* MnKCsO3 (Cmcm): PBE+U maximum atom-resolved spin moment 3.020 μ_B
* MnIn2F4 (I4/mmm): r2SCAN+rVV10 maximum atom-resolved spin moment 4.201 μ_B
* In2Gd3As4 (Pnnm): PBE+U maximum atom-resolved spin moment 6.910 μ_B
* CoI2 (C2/m): HSE06 (remark: doubtful: the cell's symmetry or starting geometry may have kept it from a lower structure) maximum atom-resolved spin moment 2.586 μ_B
* VCdCuO4 (Cmcm): r²SCAN maximum atom-resolved spin moment 0.000 μ_B
* Mn3Li10F16 (R-3m): PBE+U maximum atom-resolved spin moment 4.640 μ_B
* Cd4NiO5 (R-3m): r²SCAN maximum atom-resolved spin moment 1.650 μ_B
* V3NiAg2O10 (Pm): r²SCAN maximum atom-resolved spin moment 1.670 μ_B